* one chlorine atom introduced into the amorphous TaC structure, in one cell, at the most stable site, with nearby atoms Ta 2.44, Ta 2.56, Ta 2.64, C 2.69 Å away, without zero-point energy: PBEsol on rescaled r2SCAN geometries (remark: not checked against measurements; a site's energy may be too low, if the glass itself settled; a most stable site has a host atom moved to another place, and a lower one may have been missed; a learned potential made the glass) absorption energy per atom at the most stable site relative to Cl2 gas 0.13 eV
* one helium atom introduced into the amorphous Ti37Al27C36 structure, in one cell, at the most stable site, with nearby atoms Ti 1.99, C 2.57, C 2.63 Å away, without zero-point energy: r²SCAN (remark: not checked against measurements; a site's energy may be too low, if the glass itself settled; a cell of the glass isn't fully settled; a most stable site has a host atom moved to another place, and a lower one may have been missed; a learned potential made the glass) solution energy at the most stable site per atom, from He gas 1.34 eV
* an extra F atom in amorphous Ta50C25N25, in one cell, at the most stable site, with nearby atoms Ta 2.08, Ta 2.14, Ta 2.50, Ta 2.65 Å away, without zero-point energy: RPBE on rescaled r2SCAN geometries (remark: not checked against measurements; a learned potential made the glass) absorption energy per atom at the most stable site relative to F2 gas -2.98 eV
* an extra S atom in amorphous Ti35Al15N50, mean over cells, without zero-point energy: RPBE on rescaled r2SCAN geometries (remark: not checked against measurements; a site's energy may be too low, if the glass itself settled; a most stable site has a host atom moved to another place, and a lower one may have been missed; the glass itself settled at a site, which makes this unsure; a learned potential made the glass) E_sol (most stable site, per atom, vs. triplet S2 gas) -2.08 eV
* an extra Cl atom in amorphous Ru80P20, mean over cells, without zero-point energy: r²SCAN (remark: not checked against measurements; a most stable site has a host atom moved to another place, and a lower one may have been missed; a site's energy may be too low, if the glass itself settled; a learned potential made the glass) absorption energy per atom at the most stable site relative to Cl2 gas 1.71 eV
* one carbon atom introduced into the amorphous W2N structure, mean over cells, without zero-point energy: PBEsol on rescaled r2SCAN geometries (remark: not checked against measurements; the glass itself settled at a site, which makes this unsure; a most stable site has a host atom moved to another place, and a lower one may have been missed; a learned potential made the glass) solution energy at the most stable site per atom, relative to diamond -1.05 eV
* one chlorine atom introduced into the amorphous Al60Ti40 structure, in one cell, at the most stable site, with nearby atoms Ti 2.42, Ti 2.45, Ti 2.45, Ti 2.50 Å away, without zero-point energy: RPBE on rescaled r2SCAN geometries (remark: not checked against measurements; a site's energy may be too low, if the glass itself settled; a most stable site has a host atom moved to another place, and a lower one may have been missed; a learned potential made the glass) absorption energy per atom at the most stable site relative to Cl2 gas -0.17 eV